Simulation summary

Within r²SCAN, rhombohedral vanadium sesquioxide (+2% biaxial strain in the (11-20) plane) (remark: doubtful) is found to have an energy relative to the unstrained cell of 5.794 meV/atom and a mean in-plane stress, positive in tension of 5.556 GPa.